Relaxed structures from a DFT study of the aqueous equilibrium [NbO(H2PO4)(OH)2(H2O)2] + H3PO4 ⇌ [NbO(H2PO4)2(OH)(H2O)2] + H2O; ligand, in any protonation state: phosphate

They can include metastable forms and fragments. Learned potentials proposed many of the starting structures.

A dissolved species (9 H, 1 Nb, 12 O and 2 P atoms, singlet), relaxed in B3LYP-D4 in a continuum of water:
24
pbc="F F F"
Nb -1.36 0.937 -0.319
O -0.57 -0.819 -1.035
P 0.289 -2.062 -0.762
O 0.27 -2.981 -2.046
O -0.151 -2.862 0.417
O 1.801 -1.603 -0.648
O -0.716 0.489 1.524
P 0.474 -0.113 2.313
O 0.084 -1.586 2.695
O 1.763 -0.006 1.565
O 0.596 0.644 3.688
O 0.981 1.61 -0.581
O -1.53 2.842 -0.141
O -3.022 0.501 -0.199
O -1.309 1.311 -2.489
H 1.958 -1.03 0.152
H -0.747 3.409 -0.24
H -1.095 2.207 -2.801
H -0.204 0.652 4.245
H -0.807 0.685 -3.04
H 0.457 -2.534 -2.89
H 1.383 1.317 -1.414
H 1.499 1.167 0.127
H -0.043 -2.173 1.878

A dissolved species (9 H, 1 Nb, 12 O and 2 P atoms, singlet), relaxed in B3LYP-D4 in a continuum of water:
24
pbc="F F F"
Nb 1.296 0.934 1.015
O -0.948 0.222 0.529
P -1.565 -1.139 0.682
O -1.434 -1.973 -0.633
O -0.937 -1.904 1.883
O -3.096 -1.141 1.036
O 1.185 1.283 -1.018
P 0.322 0.721 -2.157
O -1.121 1.367 -2.044
O 0.862 1.247 -3.538
O 0.298 -0.777 -2.196
O 2.921 1.416 1.328
O 0.379 2.541 1.546
O 0.928 -0.273 2.549
O 1.86 -1.064 0.071
H -3.7 -0.889 0.313
H -0.59 2.567 1.475
H -0.155 -1.369 2.28
H 0.978 2.211 -3.618
H 1.429 -1.229 -0.801
H 1.693 -1.851 0.616
H 1.663 -0.544 3.123
H -1.489 1.222 -1.145
H -0.775 -1.578 -1.295

A dissolved species (9 H, 1 Nb, 12 O and 2 P atoms, singlet), relaxed in B3LYP-D4 in a continuum of water:
24
pbc="F F F"
Nb -1.377 0.924 -0.336
O -0.689 -0.934 -0.876
P 0.127 -2.179 -0.504
O -0.01 -3.239 -1.666
O -0.276 -2.812 0.785
O 1.662 -1.786 -0.528
O -0.645 0.681 1.511
P 0.554 0.101 2.305
O 0.128 -1.292 2.882
O 1.793 0.061 1.465
O 0.705 0.923 3.642
O 0.962 1.475 -0.77
O -1.482 2.843 -0.375
O -3.044 0.566 -0.083
O -1.419 1.053 -2.536
H 1.882 -1.125 0.184
H -0.689 3.365 -0.582
H -0.971 0.349 -3.037
H 1.059 1.824 3.537
H -1.182 1.899 -2.953
H 0.158 -2.903 -2.565
H 1.313 1.105 -1.595
H 1.495 1.065 -0.051
H -0.057 -1.966 2.148

A dissolved species (9 H, 1 Nb, 12 O and 2 P atoms, singlet), relaxed in B3LYP-D4 in a continuum of water:
24
pbc="F F F"
Nb 1.378 0.886 0.967
O -0.906 0.259 0.566
P -1.553 -1.093 0.671
O -1.482 -1.878 -0.672
O -0.905 -1.92 1.826
O -3.102 -1.069 0.94
O 1.177 1.357 -1.037
P 0.238 0.887 -2.152
O -1.18 1.564 -1.94
O 0.786 1.577 -3.458
O 0.145 -0.607 -2.268
O 3.032 1.301 1.217
O 0.544 2.487 1.635
O 1.053 -0.386 2.457
O 1.827 -1.07 -0.108
H -3.373 -0.784 1.831
H -0.426 2.546 1.62
H -0.083 -1.432 2.2
H 0.411 1.25 -4.296
H 1.671 -1.883 0.4
H 1.357 -1.18 -0.967
H 1.805 -0.705 2.981
H -1.543 1.333 -1.058
H -0.871 -1.441 -1.357

A dissolved species with 12 outer waters (33 H, 1 Nb, 24 O and 2 P atoms, singlet), relaxed in B3LYP-D4 in a continuum of water:
60
pbc="F F F"
Nb -1.003 -0.249 0.66
O -0.383 -1.765 -0.531
P 0.396 -2.988 -1.008
O -0.034 -3.272 -2.485
O 0.222 -4.168 -0.099
O 1.932 -2.585 -1.121
O 0.047 -1.095 2.152
P 1.298 -1.981 2.404
O 0.851 -3.489 2.416
O 2.359 -1.71 1.366
O 1.775 -1.747 3.863
O 1.221 0.507 0.113
O -1.156 1.528 1.374
O -2.587 -0.895 0.991
O -1.356 0.6 -1.261
H 2.268 -2.294 -0.222
H -0.535 2.253 1.122
H -1.343 0.014 -2.059
H 2.14 -0.775 4.026
H -1.122 1.548 -1.5
H -0.656 -2.553 -2.852
H 1.474 0.421 -0.839
H 1.828 -0.118 0.564
H 0.607 -3.84 1.505
O -3.568 3.137 -1
H -3.991 3.982 -1.214
H -2.625 3.251 -1.252
O -3.847 -1.509 -1.633
H -4.222 -0.61 -1.808
H -3.475 -1.44 -0.733
O 2.378 -0.008 -2.269
H 2.045 0.165 -3.163
H 2.296 -0.973 -2.13
O 0.167 1.812 3.942
H 0.115 2.774 4.052
H -0.325 1.629 3.116
O -0.848 3.129 -1.673
H -0.16 3.325 -0.992
H -0.49 3.42 -2.525
O -4.843 1 -2.187
H -4.358 1.764 -1.789
H -4.805 1.152 -3.143
O 4.232 1.529 -0.704
H 3.841 2.415 -0.692
H 3.644 1.009 -1.291
O 0.848 3.173 0.44
H 1.433 3.783 0.912
H 1.309 2.305 0.386
O 2.612 0.618 4.122
H 1.783 1.144 3.992
H 3.159 0.735 3.308
O 4.203 0.352 1.867
H 4.198 0.823 1.003
H 3.688 -0.463 1.694
O -1.649 -1.342 -3.155
H -2.514 -1.499 -2.673
H -1.877 -1.174 -4.082
O -2.472 -3.85 1.02
H -2.541 -2.877 1.023
H -1.584 -4.025 0.652

A dissolved species with 12 outer waters (33 H, 1 Nb, 24 O and 2 P atoms, singlet), relaxed in B3LYP-D4 in a continuum of water:
60
pbc="F F F"
Nb -0.669 0.408 -0.058
O -0.179 -1.544 -0.104
P 0.022 -3.038 0.199
O -1.273 -3.806 -0.241
O 0.33 -3.319 1.636
O 1.136 -3.559 -0.785
O -0.375 0.364 1.905
P 0.578 -0.171 3.015
O 0.047 -1.564 3.495
O 1.994 -0.229 2.522
O 0.374 0.749 4.257
O 1.724 0.611 0.018
O -0.548 2.328 -0.226
O -2.419 0.28 -0.139
O -0.306 0.22 -2.144
H 2.121 -3.282 -0.564
H 0.252 2.812 0.086
H 0.183 -0.537 -2.578
H 0.413 1.761 4.002
H -0.375 1.03 -2.715
H -1.603 -3.576 -1.184
H 2.273 0.212 -0.703
H 2.021 0.206 0.873
H 0.151 -2.292 2.783
O 1.05 -1.845 -3.078
H 1.021 -2.591 -2.442
H 0.959 -2.226 -3.964
O 3.639 -2.363 2.315
H 3.039 -1.588 2.453
H 4.503 -2.078 2.65
O 0.441 3.17 3.502
H -0.489 3.371 3.217
H 0.968 3.186 2.67
O -2.118 3.691 2.744
H -2.646 2.892 2.497
H -2.121 4.248 1.951
O -3.564 2.104 -2.152
H -3.245 1.527 -1.433
H -2.743 2.378 -2.602
O 3.52 -2.867 -0.338
H 3.577 -2.016 -0.827
H 3.616 -2.646 0.626
O 3.196 -0.596 -1.894
H 2.539 -0.991 -2.512
H 3.84 -0.12 -2.44
O -0.85 2.664 -2.993
H -0.672 2.88 -2.052
H -0.336 3.294 -3.522
O 1.748 3.188 1.014
H 2.047 2.324 0.654
H 2.4 3.845 0.728
O -3.604 1.464 2.128
H -3.267 1.038 1.31
H -4.526 1.688 1.933
O -2.093 -3.15 -2.59
H -1.353 -2.684 -3.012
H -2.769 -2.446 -2.391
O -3.922 -1.33 -1.817
H -4.231 -0.717 -2.502
H -3.425 -0.763 -1.184

A dissolved species with 12 outer waters (33 H, 1 Nb, 24 O and 2 P atoms, singlet), relaxed in B3LYP-D4 in a continuum of water:
60
pbc="F F F"
Nb 0.221 1.009 0.079
O -1.781 -0.163 -0.123
P -2.08 -1.64 -0.094
O -1.995 -2.264 -1.521
O -1.052 -2.347 0.863
O -3.502 -2.01 0.395
O -0.226 1.441 -1.87
P -0.777 0.82 -3.173
O -2.23 1.347 -3.406
O -0.001 1.395 -4.394
O -0.688 -0.695 -3.12
O 1.784 1.791 0.225
O -0.866 2.355 0.854
O 0.313 -0.29 1.57
O 1.093 -0.745 -1.07
H -3.66 -1.903 1.422
H -1.784 2.234 1.227
H -0.413 -1.65 1.253
H 0.909 0.928 -4.622
H 0.57 -0.949 -1.881
H 1.3 -1.621 -0.635
H 1.048 -0.271 2.24
H -2.823 1.415 -2.57
H -1.514 -1.665 -2.191
O 2.158 0.211 -4.95
H 2.671 0.185 -4.097
H 1.81 -0.708 -5.054
O -1.802 -0.02 3.39
H -1.114 -0.117 2.693
H -1.275 0.099 4.217
O -3.837 -1.698 2.881
H -3.73 -2.539 3.352
H -3.071 -1.129 3.166
O 1.551 -3.177 -0.094
H 2.147 -3.223 0.67
H 0.661 -3.324 0.275
O 3.727 2.632 -1.512
H 3.056 2.42 -0.821
H 4.55 2.785 -1.023
O 2.107 -0.067 3.557
H 2.756 -0.771 3.704
H 2.625 0.73 3.266
O -3.208 1.922 2.087
H -3.458 2.671 2.649
H -2.786 1.267 2.696
O 3.411 0.078 -2.552
H 2.666 -0.215 -1.988
H 3.614 0.988 -2.23
O 3.242 2.164 2.534
H 4.188 2.114 2.329
H 2.786 2.093 1.663
O 0.046 0.344 5.395
H 0.832 0.182 4.823
H 0.102 -0.324 6.095
O 0.747 -2.165 -4.951
H 1.163 -2.897 -4.471
H 0.179 -1.712 -4.285
O -3.653 1.442 -1.278
H -3.662 2.328 -0.883
H -3.045 0.91 -0.712

A dissolved species with 12 outer waters (33 H, 1 Nb, 24 O and 2 P atoms, singlet), relaxed in B3LYP-D4 in a continuum of water:
60
pbc="F F F"
Nb 0.267 0.241 0.05
O -2.015 -0.105 -0.513
P -2.772 -1.405 -0.538
O -2.592 -2.151 -1.9
O -2.269 -2.334 0.626
O -4.307 -1.255 -0.37
O 0.235 0.618 -1.939
P -0.751 0.67 -3.123
O -1.998 1.547 -2.666
O -0.079 1.488 -4.259
O -1.189 -0.69 -3.594
O 1.973 0.48 0.343
O -0.407 1.987 0.594
O -0.391 -0.767 1.602
O 0.481 -1.803 -0.728
H -4.597 -0.828 0.537
H -1.302 2.012 0.983
H -1.511 -1.895 1.129
H 0.604 2.211 -3.9
H 0.739 -1.991 -1.669
H 0.945 -2.467 -0.14
H 0.219 -0.978 2.36
H -2.355 1.178 -1.824
H -2.047 -1.631 -2.581
O 3.331 1.481 -2.059
H 2.916 1.171 -1.231
H 3.276 0.707 -2.672
O 1.53 3.156 -3.279
H 1 3.533 -2.531
H 2.213 2.586 -2.835
O -2.556 0.933 2.422
H -1.855 0.278 2.222
H -2.319 1.297 3.309
O 3.344 -1.385 1.816
H 4.301 -1.264 1.912
H 3.02 -0.651 1.242
O -4.921 -0.146 1.822
H -5.163 -0.796 2.501
H -4.06 0.259 2.131
O -1.732 1.899 4.856
H -1.833 2.862 4.915
H -0.755 1.748 4.787
O 1.009 -2.256 -3.315
H 0.957 -3.169 -3.637
H 0.173 -1.809 -3.597
O -0.003 4.078 -1.194
H -0.879 4.291 -1.551
H -0.165 3.338 -0.561
O 0.946 1.409 4.555
H 1.118 0.478 4.279
H 1.466 1.534 5.362
O 1.335 -1.159 3.628
H 1.235 -1.934 4.202
H 2.172 -1.296 3.119
O 3.125 -0.568 -3.89
H 2.403 -1.215 -3.709
H 3.925 -1.105 -3.986
O 1.797 -3.454 0.877
H 2.48 -2.83 1.217
H 2.288 -4.132 0.389
